Within SevenNet-l3i5 (machine-learned potential), lanthanum zirconate (space group C2/m, No. 12) (-3% equibiaxial strain in (001)) is found to have a strain energy of 15.45 meV per atom and an average in-plane stress (tensile positive) of -4.441 GPa. Within rVV10, TiWAl10 (space group P312, No. 149) (+1.5% equibiaxial strain in (0001)) (remark: doubtful) is found to have a net magnetic moment μ of 0.00 Bohr magnetons per atom. ordered In0.5Al0.5S (space group Pnma, No. 62) was studied in rev-vdW-DF2, where its formation energy from the elements equals -0.88 eV/atom. NiCuAl2 (space group Imm2, No. 44) (+1% equibiaxial strain in (001)) was studied in PET-OMat-S (machine-learned potential), where its V/N equals 13.1 Å3/atom.